Crystal, Symmetry, System, Functional, Remark, Result
hexagonal Sc3C2Sb, "P63/mmc, No. 194", "neutral point defect Va_C, 36-atom cell, from the pure elements", DFT-PBEsol, -, formation enthalpy -0.13 eV
HfSnS2Te2, P-3m1, "neutral Sn-on-Hf antisite, 24-atom cell", optB88-vdW, -, density of states N(E) averaged over approximately E_F ± 0.4 eV 0.299 states/eV per atom
trigonal GaIn2N3, "P31m, No. 157", "neutral point defect Va_In (site 2 of 2), 36-atom cell", PBEsol+D3, "doubtful: the moment doesn't fit the electron count, so bands are partly filled on this k-mesh", total spin magnetic moment of the cell 2.861 μ_B; largest local magnetic moment (spin contribution) 0.234 μ_B
monoclinic BiScO3(001) slab, "P21/c, No. 14", 7.5 Å film, DFT-PBEsol, -, E_vac − E_CBM 2.64 eV
cubic In2Y6C(111) slab, "Fm-3m, No. 225", 5.6 Å film, DFT-PBEsol, -, density of states N(E) averaged over approximately E_F ± 0.2 eV 1.327 states/eV per atom
stannite copper zinc tin sulfide, -, "point defect W_Sn, 1 in 5", optB86b-vdW, -, theoretical electronic gap between occupied and empty levels 0.000 eV
monoclinic Ni2Co5Ru3, "Cm, No. 8", -, DFT-PBEsol, -, mean atomic volume 11.3 Å³ per atom
trigonal Pt2Ge, "P31m, No. 157", -, DFT-PBEsol, -, unit-cell edge length a 6.759 angstrom; lattice parameter c 3.460 angstrom